First-principles data

compound  symmetry  system  theory  remark  result
clean Si(001)-2×1  -  reaction Si2H6(g) → Si2H5* + H* (dissociative adsorption; Si2H5 goes to the P atom and H to the Si atom) at the two atoms of one dimer (bare Si and bare P), 2.36 nm² cell  rev-vdW-DF2//r²SCAN+rVV10  r2SCAN+rVV10 missed its lab check on barriers  energy barrier measured from the adsorbed state 0.49 eV; ΔE‡ measured from the infinitely separated reactants -0.05 eV; activation energy of the reverse reaction 1.50 eV; overall energy barrier (largest rise from any state to a later one) 0.49 eV
antipolar orthorhombic Pbca Hf0.5Zr0.5O2 with a neodymium cation fraction of 12.5% and a compensating oxygen-vacancy concentration of 3.12% of O sites  -  stress-free, one quasi-random Hf14Zr14Nd4O62 cell  r²SCAN+rVV10  -  effective coordination number of oxygen 3.3; average bond length of O 2.148 Å
Si2N2O  Cmc21  C on N's site next to interstitial H, charge -1, spin 1/2, about C1 symmetry, nucleus: Si with 1 O at 1.63 Å, 2 N at 1.73 to 1.75 Å and 1 C at 1.77 Å, 2.65 Å from the atom with the most spin  r²SCAN on HSE06 geometries  this charge is never the stable one; the isotropic part lacks core polarization  isotropic hyperfine constant a(²⁹Si) 9.88 MHz; anisotropic ²⁹Si hyperfine constant b (A∥ = a + 2b) -2.61 MHz
SiClI(ads) → SiI(ads) + Cl(ads) on Si-terminated NbSi2(10-12)  -  -  harmonic transition-state theory on optB88-vdW//rev-vdW-DF2  the same calculation in rev-vdW-DF2 missed its lab check on barriers  log10 k_fwd (s⁻¹) at 200 °C 8.5; log10 k_fwd (s⁻¹) at 300 °C 9.2; log10 k_fwd (s⁻¹) at 400 °C 9.6
TiSi2 (Strukturbericht C54), (011) twin boundary, S on Si site  -  substituting for Si 1.1 Å from the boundary plane, one solute atom per 1.13 nm², with a the shortest axis and c the longest  r²SCAN  not checked against measurements  E_seg relative to a substitutional site in bulk TiSi2 (negative if bound) 0.20 eV
amorphous SiO2 with 4.1 OH/nm²  -  reaction [C2F3O2]* + Ru(EtCp)2 → EtCp* + [C2F3O2]Ru(EtCp) (Ru(EtCp)2 = bis(ethylcyclopentadienyl)ruthenium) at a full inhibitor layer of CF3COOH (bound by CF3COOH + OH* → C2O2F3* + H2O; 3.4 per nm²), less one molecule per cell,, 1.45 nm² cell  rev-vdW-DF2//r²SCAN+rVV10  not checked against measurements; one patch of a glass that a learned potential made; the by-product is still bonded; the slab has a lower form  energy of the byproduct-bound intermediate relative to the separated reactants 1.62 eV
4H-silicon carbide  P63mc  point defect Fe_{i}, net spin 2 μB at charge +2 and 3 μB at charge +1, in a metastable form at charge +2  r²SCAN  a lower electronic state was found; this method missed its lab check  ε(2+/1+) − Ev 0.09 eV; Ec − ε(2+/1+) 2.51 eV
the gas-phase dissociative ionization e⁻ + GeH3(NiPr2) → GeH2(NiPr2) + H⁺ + 2 e⁻  -  -  B2GP-PLYP-D3(BJ)//ωB97X-D3(BJ)  not checked against measurements  0 K thermochemical threshold energy 16.83 eV